Calculated properties

compound  space group  system  method  remark  result
ZrSiO4  I41/amd  interstitial P  r2SCAN with HSE06 band edges  a lower state may be missing; the host's gap may be too narrow  (1+/1-) thermodynamic transition level above the valence band edge 3.91 eV; (1+/1-) thermodynamic transition level below the conduction band edge 2.54 eV; (1-/3-) thermodynamic transition level above the valence band edge 5.08 eV; (1-/3-) thermodynamic transition level below the conduction band edge 1.37 eV
InGaZnO4  #10  O_i–O_i center, ordered cations, spin moment of 1 μB in the -1 charge state and 0 μB in the -2 charge state  HSE06 hybrid DFT  one charge is never the lowest (negative U); the pair isn't bound at some charges  (1-/2-) thermodynamic transition level above the valence band edge 2.02 eV; (1-/2-) thermodynamic transition level below the conduction band edge 1.00 eV
ordered In0.25Al0.75P  #215  point defect Nb_Al, chemically ordered alloy  G0W0 from r2SCAN + r2SCAN relaxation energies  less sure for a partly filled d or f shell; the host's gap may be too narrow; not converged with the cell's size; not checked against measurements  (2+/1+) thermodynamic transition level above the valence band edge 0.58 eV
ordered Mg0.5Zn0.5Se  #115  point defect F_i, chemically ordered alloy  HSE06 hybrid DFT  a lower state may be missing; the host's gap may be too narrow; this method missed its lab check  (1+/1-) thermodynamic transition level above the valence band edge 0.80 eV; (1+/1-) thermodynamic transition level below the conduction band edge 2.14 eV
B-Ta2O5  #15  point defect N_i  HSE06 hybrid DFT  a lower state may be missing; an unsure finite-size correction; the host's gap is unsure; this method missed its lab check  (5+/3+) thermodynamic transition level above the valence band edge 1.69 eV; (5+/3+) thermodynamic transition level below the conduction band edge 3.06 eV
low quartz (SiO2)  -  Mg_Si–Hf_Si center, charge-state-specific ground-state geometry  r2SCAN meta-GGA  the pair may not be bound; not checked against measurements  (1-/2-) thermodynamic transition level above the valence band edge 2.80 eV
HfZrO4  Pc  F on O's site next to interstitial H, on the O site with 1 Hf + 2 Zr neighbours at a mean 2.11 Å, net spin 0 μB at charge 0 and 1 μB at charge -1  HISS  one charge is never the lowest (negative U); this method missed its lab check  (0/1-) thermodynamic transition level above the valence band edge 5.80 eV; (0/1-) thermodynamic transition level below the conduction band edge 0.69 eV
monoclinic HfO2  -  H_i–Si_Hf center, N↑ − N↓ equivalent to 1 μB at q = 0 and 0 μB at q = -1  HSE06 hybrid DFT  one charge is never the lowest (negative U)  (0/1-) thermodynamic transition level above the valence band edge 2.39 eV; (0/1-) thermodynamic transition level below the conduction band edge 3.33 eV
beta-Si3N4  -  point defect C_Si, N↑ − N↓ equivalent to 0 μB at q = 0 and 1 μB at q = -1  r2SCAN meta-GGA  one charge is never the lowest (negative U); this method missed its lab check  (0/1-) thermodynamic transition level above the valence band edge 3.54 eV; (0/1-) thermodynamic transition level below the conduction band edge 1.45 eV
Si2CN4  #41  point defect Au_Si  DD-RSH-CAM  spin-orbit coupling matters here, and is left out; less sure for a partly filled d or f shell; a charge may not be stable; the carriers may be the host's own  (4+/3+) thermodynamic transition level above the valence band edge 0.45 eV; (4+/3+) thermodynamic transition level below the conduction band edge 7.01 eV; (3+/2+) thermodynamic transition level above the valence band edge 0.65 eV; (3+/2+) thermodynamic transition level below the conduction band edge 6.81 eV
rhombohedral LaAlO3  #167  H_i–Mg_Al center, charge-state-specific ground-state geometry  HSEsol  not checked against measurements  (0/2-) thermodynamic transition level above the valence band edge 4.54 eV
ordered In0.75Al0.25As  #215  point defect Pt_Al, chemically ordered alloy  HSE06 hybrid DFT  spin-orbit coupling matters here, and is left out; less sure for a partly filled d or f shell; a charge may not be stable; a lower state may be missing  (2+/1+) thermodynamic transition level above the valence band edge 0.01 eV; (2+/1+) thermodynamic transition level below the conduction band edge 1.02 eV
3C-SiC  -  point defect Mo_Si, N↑ − N↓ equivalent to 1 μB at q = +1 and 2 μB at q = 0  HISS  this method missed its lab check  (1+/0) thermodynamic transition level above the valence band edge 1.39 eV; (1+/0) thermodynamic transition level below the conduction band edge 1.36 eV
ordered Mg0.5Zn0.5O  #26  point defect Sn_Mg, chemically ordered alloy  G0W0 from r2SCAN + r2SCAN relaxation energies  a charge may not be stable; the host's gap may be too narrow; not converged with the cell's size; not checked against measurements  (1+/0) thermodynamic transition level above the valence band edge 3.43 eV
zinc blende Si0.5Ge0.5  #216  V_Ge–V_Ge center, ordered alloy, total magnetic moment 1 μB for q = -1 and 0 μB for q = -2  HISS  the same atoms are lower as another defect; this method missed its lab check  (1-/2-) thermodynamic transition level above the valence band edge 0.87 eV; (1-/2-) thermodynamic transition level below the conduction band edge 0.48 eV
GaAl7N8  Cm  Li on Al's site, an ordered alloy, on the 2a site with 4 N neighbours at a mean 1.90 Å  HSE06 hybrid DFT  the host's gap may be too narrow  (1+/0) thermodynamic transition level above the valence band edge 0.30 eV; (1+/0) thermodynamic transition level below the conduction band edge 4.93 eV; (0/1-) thermodynamic transition level above the valence band edge 1.01 eV; (0/1-) thermodynamic transition level below the conduction band edge 4.22 eV
sapphire (Al2O3)  -  V_O–La_Al center, M_tot = 0 μ_B at q = +2, M_tot = 1 μ_B at q = +1, metastable state at q = +1  HISS  this method missed its lab check  (2+/1+) thermodynamic transition level above the valence band edge 5.02 eV; (2+/1+) thermodynamic transition level below the conduction band edge 4.42 eV
ScAl7N8  Cm  Pb on Sc's site, an ordered alloy  G0W0 from r2SCAN + r2SCAN relaxation energies  spin-orbit coupling matters here, and is left out; a charge may not be stable; the host's gap may be too narrow; not converged with the cell's size; not checked against measurements  (1+/0) thermodynamic transition level above the valence band edge 3.97 eV; (0/1-) thermodynamic transition level above the valence band edge 4.05 eV
rock salt MgO  -  point defect Rh_Mg, N↑ − N↓ equivalent to 1 μB at q = +2 and 0 μB at q = +1  r2SCAN meta-GGA  this method missed its lab check  (2+/1+) thermodynamic transition level above the valence band edge 0.16 eV; (2+/1+) thermodynamic transition level below the conduction band edge 5.54 eV
interstitial oxygen in amorphous indium gallium zinc oxide (In:Ga:Zn = 1:4:1)  -  site whose q = 0 optimized structure is a peroxide, cation distances 1.94 Å (Ga) and 2.22 Å (In) for one O, 1.93 and 2.27 Å (both Ga) for the other  r2SCAN meta-GGA  a learned potential made the glass; not checked against measurements, and a related check on crystals missed; one site in one model  (0/2-) thermodynamic transition level above the valence band edge 0.53 eV
freestanding 1T-SnS2 monolayer with one Co adatom  -  -  rev-vdW-DF2  at one charge the adatom has sunk in, nearly as a split interstitial; such values missed their lab check  (2+/1+) thermodynamic transition level above the valence band edge -0.55 eV; (2+/1+) thermodynamic transition level below the conduction band edge 2.04 eV; vacuum-referenced (+2/+1) charge transition level -7.50 eV
baddeleyite (ZrO2)  -  Nb_Zr–C_O center, charge-state-specific ground-state geometry  r2SCAN meta-GGA  its two charges lie on unlike sites or axes; not checked against measurements  (3+/1-) thermodynamic transition level above the valence band edge 1.93 eV; d(ET − EV)/dp, +3/-1 level 4 meV/GPa; pressure coefficient of the energy separation from the (+3/-1) level up to the CBM -4 meV/GPa
A-type La2O3  -  point defect Fe_La, N↑ − N↓ equivalent to 7 μB at q = +2 and 6 μB at q = +1  r2SCAN meta-GGA  the spin is unsure; the host itself traps this carrier about as well; this method missed its lab check  (2+/1+) thermodynamic transition level above the valence band edge 0.05 eV; (2+/1+) thermodynamic transition level below the conduction band edge 4.17 eV
γ-InSe  #160  point defect Ni_i  G0W0 from r2SCAN + r2SCAN+rVV10 relaxation energies  a lower state may be missing; less sure for a partly filled d or f shell; not converged with the cell's size; not checked against measurements  (1+/0) thermodynamic transition level above the valence band edge 0.55 eV